Relaxed structures from a DFT study of cyclo[C(O)CCHCHCHCH] adsorbed on Ir(100)

They can include metastable forms and reference structures, such as a clean host or a free molecule. Learned potentials proposed many of the starting structures, and made any amorphous part.

A slab (C6H4Ir80O), relaxed in rev-vdW-DF2 with the first 48 atoms held:
91
Lattice="10.9144 0 0 0 10.9144 0 0 0 27.5" pbc="T T F"
Ir 0 0 6
Ir 2.729 0 6
Ir 5.457 0 6
Ir 8.186 0 6
Ir 0 2.729 6
Ir 2.729 2.729 6
Ir 5.457 2.729 6
Ir 8.186 2.729 6
Ir 0 5.457 6
Ir 2.729 5.457 6
Ir 5.457 5.457 6
Ir 8.186 5.457 6
Ir 0 8.186 6
Ir 2.729 8.186 6
Ir 5.457 8.186 6
Ir 8.186 8.186 6
Ir 1.364 1.364 7.929
Ir 4.093 1.364 7.929
Ir 6.822 1.364 7.929
Ir 9.55 1.364 7.929
Ir 1.364 4.093 7.929
Ir 4.093 4.093 7.929
Ir 6.822 4.093 7.929
Ir 9.55 4.093 7.929
Ir 1.364 6.822 7.929
Ir 4.093 6.822 7.929
Ir 6.822 6.822 7.929
Ir 9.55 6.822 7.929
Ir 1.364 9.55 7.929
Ir 4.093 9.55 7.929
Ir 6.822 9.55 7.929
Ir 9.55 9.55 7.929
Ir 0 0 9.859
Ir 2.729 0 9.859
Ir 5.457 0 9.859
Ir 8.186 0 9.859
Ir 0 2.729 9.859
Ir 2.729 2.729 9.859
Ir 5.457 2.729 9.859
Ir 8.186 2.729 9.859
Ir 0 5.457 9.859
Ir 2.729 5.457 9.859
Ir 5.457 5.457 9.859
Ir 8.186 5.457 9.859
Ir 0 8.186 9.859
Ir 2.729 8.186 9.859
Ir 5.457 8.186 9.859
Ir 8.186 8.186 9.859
Ir 6.838 1.35 11.83
Ir 1.36 1.367 11.81
Ir 4.096 1.373 11.805
Ir 9.553 1.359 11.834
Ir 1.364 4.103 11.811
Ir 4.091 4.094 11.806
Ir 6.817 4.092 11.805
Ir 9.557 4.096 11.817
Ir 1.359 6.827 11.815
Ir 4.086 6.814 11.8
Ir 6.826 6.825 11.817
Ir 9.548 6.84 11.836
Ir 1.362 9.545 11.819
Ir 6.83 9.54 11.84
Ir 4.092 9.551 11.803
Ir 9.543 9.559 11.855
Ir 2.757 0.01 13.616
Ir 5.441 0.001 13.63
Ir 2.734 2.736 13.633
Ir 5.452 2.732 13.633
Ir 0.015 2.754 13.637
Ir 8.182 2.754 13.636
Ir 8.18 5.428 13.628
Ir 0.003 5.473 13.643
Ir 2.731 5.457 13.636
Ir 5.449 5.453 13.633
Ir 2.734 8.182 13.633
Ir 5.413 8.178 13.626
Ir 0.059 0.051 13.719
Ir 8.117 8.11 13.7
Ir 8.143 0.062 13.755
Ir 0.029 8.163 13.753
C 10.387 9.481 15.226
C 8.939 9.531 15.56
O 8.274 8.397 15.696
C 0.29 10.503 15.851
C 8.341 10.793 15.957
H 1.344 10.293 16.051
H 7.317 10.737 16.34
C 10.58 0.706 16.535
C 9.221 0.875 16.536
H 0.317 1.44 17.013
H 8.769 1.755 16.998

A slab (C6H4Ir80O), relaxed in rev-vdW-DF2 with the first 48 atoms held:
91
Lattice="10.9144 0 0 0 10.9144 0 0 0 27.5" pbc="T T F"
Ir 0 0 6
Ir 2.729 0 6
Ir 5.457 0 6
Ir 8.186 0 6
Ir 0 2.729 6
Ir 2.729 2.729 6
Ir 5.457 2.729 6
Ir 8.186 2.729 6
Ir 0 5.457 6
Ir 2.729 5.457 6
Ir 5.457 5.457 6
Ir 8.186 5.457 6
Ir 0 8.186 6
Ir 2.729 8.186 6
Ir 5.457 8.186 6
Ir 8.186 8.186 6
Ir 1.364 1.364 7.929
Ir 4.093 1.364 7.929
Ir 6.822 1.364 7.929
Ir 9.55 1.364 7.929
Ir 1.364 4.093 7.929
Ir 4.093 4.093 7.929
Ir 6.822 4.093 7.929
Ir 9.55 4.093 7.929
Ir 1.364 6.822 7.929
Ir 4.093 6.822 7.929
Ir 6.822 6.822 7.929
Ir 9.55 6.822 7.929
Ir 1.364 9.55 7.929
Ir 4.093 9.55 7.929
Ir 6.822 9.55 7.929
Ir 9.55 9.55 7.929
Ir 0 0 9.859
Ir 2.729 0 9.859
Ir 5.457 0 9.859
Ir 8.186 0 9.859
Ir 0 2.729 9.859
Ir 2.729 2.729 9.859
Ir 5.457 2.729 9.859
Ir 8.186 2.729 9.859
Ir 0 5.457 9.859
Ir 2.729 5.457 9.859
Ir 5.457 5.457 9.859
Ir 8.186 5.457 9.859
Ir 0 8.186 9.859
Ir 2.729 8.186 9.859
Ir 5.457 8.186 9.859
Ir 8.186 8.186 9.859
Ir 1.359 1.358 11.796
Ir 4.094 1.363 11.8
Ir 6.825 1.361 11.802
Ir 9.551 1.362 11.801
Ir 1.377 4.098 11.81
Ir 6.805 4.105 11.826
Ir 9.548 4.087 11.798
Ir 1.383 6.823 11.826
Ir 6.825 6.818 11.832
Ir 9.555 6.827 11.802
Ir 1.372 9.548 11.806
Ir 4.096 9.541 11.831
Ir 6.811 9.534 11.818
Ir 9.554 9.553 11.801
Ir 4.096 4.12 11.861
Ir 4.105 6.824 11.854
Ir 2.721 0.009 13.633
Ir 5.463 0.026 13.622
Ir 8.19 0.006 13.63
Ir 10.911 0.005 13.631
Ir 2.72 2.685 13.627
Ir 5.46 2.697 13.631
Ir 8.191 2.716 13.63
Ir 10.912 2.72 13.627
Ir 8.237 5.442 13.629
Ir 10.887 5.45 13.614
Ir 0.012 8.192 13.631
Ir 8.236 8.202 13.624
Ir 2.631 5.394 13.721
Ir 5.547 5.377 13.831
Ir 2.661 8.229 13.753
Ir 5.519 8.234 13.818
C 3.876 7.642 15.258
C 3.84 6.182 15.59
O 2.683 5.584 15.759
C 4.971 8.399 15.843
C 5.067 5.475 15.919
C 6.282 6.227 15.854
C 6.238 7.698 15.857
H 7.203 5.759 16.21
H 7.122 8.22 16.236
H 4.857 9.413 16.23
H 5 4.504 16.413

A slab (C6H4Ir80O), relaxed in rev-vdW-DF2 with the first 48 atoms held:
91
Lattice="10.9144 0 0 0 10.9144 0 0 0 27.5" pbc="T T F"
Ir 0 0 6
Ir 2.729 0 6
Ir 5.457 0 6
Ir 8.186 0 6
Ir 0 2.729 6
Ir 2.729 2.729 6
Ir 5.457 2.729 6
Ir 8.186 2.729 6
Ir 0 5.457 6
Ir 2.729 5.457 6
Ir 5.457 5.457 6
Ir 8.186 5.457 6
Ir 0 8.186 6
Ir 2.729 8.186 6
Ir 5.457 8.186 6
Ir 8.186 8.186 6
Ir 1.364 1.364 7.929
Ir 4.093 1.364 7.929
Ir 6.822 1.364 7.929
Ir 9.55 1.364 7.929
Ir 1.364 4.093 7.929
Ir 4.093 4.093 7.929
Ir 6.822 4.093 7.929
Ir 9.55 4.093 7.929
Ir 1.364 6.822 7.929
Ir 4.093 6.822 7.929
Ir 6.822 6.822 7.929
Ir 9.55 6.822 7.929
Ir 1.364 9.55 7.929
Ir 4.093 9.55 7.929
Ir 6.822 9.55 7.929
Ir 9.55 9.55 7.929
Ir 0 0 9.859
Ir 2.729 0 9.859
Ir 5.457 0 9.859
Ir 8.186 0 9.859
Ir 0 2.729 9.859
Ir 2.729 2.729 9.859
Ir 5.457 2.729 9.859
Ir 8.186 2.729 9.859
Ir 0 5.457 9.859
Ir 2.729 5.457 9.859
Ir 5.457 5.457 9.859
Ir 8.186 5.457 9.859
Ir 0 8.186 9.859
Ir 2.729 8.186 9.859
Ir 5.457 8.186 9.859
Ir 8.186 8.186 9.859
Ir 1.379 1.362 11.837
Ir 4.092 1.364 11.833
Ir 6.807 1.361 11.83
Ir 9.549 1.37 11.812
Ir 1.366 4.086 11.82
Ir 4.094 4.095 11.829
Ir 6.819 4.088 11.82
Ir 9.547 4.091 11.819
Ir 1.355 6.82 11.805
Ir 4.094 6.822 11.806
Ir 6.831 6.824 11.802
Ir 9.55 6.822 11.815
Ir 4.093 9.547 11.826
Ir 9.547 9.547 11.809
Ir 1.371 9.56 11.824
Ir 6.811 9.562 11.828
Ir 8.185 2.733 13.642
Ir 10.903 2.733 13.641
Ir 2.72 5.488 13.629
Ir 5.47 5.478 13.625
Ir 8.186 5.461 13.636
Ir 10.91 5.459 13.637
Ir 2.724 8.168 13.629
Ir 5.462 8.17 13.63
Ir 8.187 8.182 13.636
Ir 10.91 8.183 13.637
Ir 8.209 10.913 13.637
Ir 10.886 10.913 13.639
Ir 2.693 2.743 13.706
Ir 5.463 2.739 13.71
Ir 2.642 10.883 13.692
Ir 5.541 10.905 13.696
O 4.104 0.122 15.249
C 4.171 2.567 15.357
H 4.16 4.69 15.848
C 3.875 1.275 15.933
C 3.902 3.69 16.214
C 3.337 1.139 17.218
C 3.37 3.547 17.485
H 3.123 0.134 17.585
C 3.089 2.268 17.986
H 3.176 4.432 18.092
H 2.673 2.154 18.988

A slab (C6H4Ir80O), relaxed in rev-vdW-DF2 with the first 48 atoms held:
91
Lattice="10.9144 0 0 0 10.9144 0 0 0 27.5" pbc="T T F"
Ir 0 0 6
Ir 2.729 0 6
Ir 5.457 0 6
Ir 8.186 0 6
Ir 0 2.729 6
Ir 2.729 2.729 6
Ir 5.457 2.729 6
Ir 8.186 2.729 6
Ir 0 5.457 6
Ir 2.729 5.457 6
Ir 5.457 5.457 6
Ir 8.186 5.457 6
Ir 0 8.186 6
Ir 2.729 8.186 6
Ir 5.457 8.186 6
Ir 8.186 8.186 6
Ir 1.364 1.364 7.929
Ir 4.093 1.364 7.929
Ir 6.822 1.364 7.929
Ir 9.55 1.364 7.929
Ir 1.364 4.093 7.929
Ir 4.093 4.093 7.929
Ir 6.822 4.093 7.929
Ir 9.55 4.093 7.929
Ir 1.364 6.822 7.929
Ir 4.093 6.822 7.929
Ir 6.822 6.822 7.929
Ir 9.55 6.822 7.929
Ir 1.364 9.55 7.929
Ir 4.093 9.55 7.929
Ir 6.822 9.55 7.929
Ir 9.55 9.55 7.929
Ir 0 0 9.859
Ir 2.729 0 9.859
Ir 5.457 0 9.859
Ir 8.186 0 9.859
Ir 0 2.729 9.859
Ir 2.729 2.729 9.859
Ir 5.457 2.729 9.859
Ir 8.186 2.729 9.859
Ir 0 5.457 9.859
Ir 2.729 5.457 9.859
Ir 5.457 5.457 9.859
Ir 8.186 5.457 9.859
Ir 0 8.186 9.859
Ir 2.729 8.186 9.859
Ir 5.457 8.186 9.859
Ir 8.186 8.186 9.859
Ir 1.363 1.365 11.803
Ir 4.101 1.371 11.8
Ir 6.82 1.366 11.806
Ir 9.541 1.361 11.805
Ir 1.369 4.095 11.819
Ir 4.088 4.097 11.815
Ir 6.812 4.093 11.811
Ir 9.547 4.097 11.81
Ir 4.074 6.823 11.835
Ir 6.819 6.815 11.817
Ir 9.556 6.818 11.834
Ir 1.375 9.541 11.84
Ir 4.089 9.545 11.817
Ir 9.565 9.534 11.83
Ir 6.822 9.554 11.805
Ir 1.355 6.828 11.855
Ir -0.001 0.016 13.63
Ir 2.737 0.043 13.626
Ir 5.461 0.008 13.633
Ir 8.182 0.005 13.633
Ir 2.733 2.723 13.633
Ir 5.458 2.726 13.636
Ir 8.179 2.723 13.633
Ir 10.905 2.699 13.616
Ir 8.161 5.442 13.637
Ir 5.441 5.454 13.642
Ir 5.486 8.191 13.628
Ir 8.161 8.189 13.636
Ir 10.864 5.398 13.72
Ir 2.804 8.254 13.7
Ir 2.752 5.428 13.752
Ir 10.853 8.228 13.755
C 1.436 5.982 15.226
C 1.388 7.43 15.559
O 2.522 8.094 15.697
C 0.413 5.166 15.852
C 0.128 8.03 15.958
H 0.623 4.112 16.055
H 0.187 9.053 16.342
C 10.212 5.793 16.538
C 10.045 7.151 16.539
H 9.478 5.142 17.017
H 9.167 7.605 17.002

A slab (C6H4Ir80O), relaxed in rev-vdW-DF2 with the first 48 atoms held:
91
Lattice="10.9144 0 0 0 10.9144 0 0 0 27.5" pbc="T T F"
Ir 0 0 6
Ir 2.729 0 6
Ir 5.457 0 6
Ir 8.186 0 6
Ir 0 2.729 6
Ir 2.729 2.729 6
Ir 5.457 2.729 6
Ir 8.186 2.729 6
Ir 0 5.457 6
Ir 2.729 5.457 6
Ir 5.457 5.457 6
Ir 8.186 5.457 6
Ir 0 8.186 6
Ir 2.729 8.186 6
Ir 5.457 8.186 6
Ir 8.186 8.186 6
Ir 1.364 1.364 7.929
Ir 4.093 1.364 7.929
Ir 6.822 1.364 7.929
Ir 9.55 1.364 7.929
Ir 1.364 4.093 7.929
Ir 4.093 4.093 7.929
Ir 6.822 4.093 7.929
Ir 9.55 4.093 7.929
Ir 1.364 6.822 7.929
Ir 4.093 6.822 7.929
Ir 6.822 6.822 7.929
Ir 9.55 6.822 7.929
Ir 1.364 9.55 7.929
Ir 4.093 9.55 7.929
Ir 6.822 9.55 7.929
Ir 9.55 9.55 7.929
Ir 0 0 9.859
Ir 2.729 0 9.859
Ir 5.457 0 9.859
Ir 8.186 0 9.859
Ir 0 2.729 9.859
Ir 2.729 2.729 9.859
Ir 5.457 2.729 9.859
Ir 8.186 2.729 9.859
Ir 0 5.457 9.859
Ir 2.729 5.457 9.859
Ir 5.457 5.457 9.859
Ir 8.186 5.457 9.859
Ir 0 8.186 9.859
Ir 2.729 8.186 9.859
Ir 5.457 8.186 9.859
Ir 8.186 8.186 9.859
Ir 4.083 1.372 11.806
Ir 6.823 1.377 11.801
Ir 9.567 1.352 11.846
Ir 1.355 4.087 11.825
Ir 4.103 4.09 11.807
Ir 6.837 4.107 11.826
Ir 1.379 6.8 11.806
Ir 4.105 6.815 11.799
Ir 6.832 6.819 11.813
Ir 9.56 6.821 11.818
Ir 1.364 9.547 11.809
Ir 4.09 9.559 11.794
Ir 6.806 9.571 11.782
Ir 9.546 9.558 11.823
Ir 1.335 1.332 11.865
Ir 9.554 4.115 11.857
Ir 5.441 0.012 13.625
Ir 8.132 0.032 13.627
Ir 2.734 2.725 13.638
Ir 5.462 2.732 13.632
Ir 8.178 2.732 13.647
Ir 2.785 5.442 13.627
Ir 5.466 5.461 13.638
Ir 2.774 8.188 13.611
Ir 5.447 8.194 13.615
Ir 2.747 10.908 13.642
Ir 0.001 2.722 13.665
Ir 8.21 5.512 13.738
Ir 0.076 8.136 13.698
Ir 8.063 8.247 13.672
Ir 0.096 5.409 13.798
Ir 10.885 10.887 13.771
C 9.24 7.932 15.203
C 8.99 6.505 15.579
C 10.397 8.719 15.647
O 10.472 10.052 15.701
C 10.201 5.719 15.846
C 0.664 7.861 15.796
C 0.547 6.392 15.872
H 1.592 8.32 16.15
H 10.103 4.755 16.347
H 1.411 5.862 16.281
H 8.16 6.377 16.29
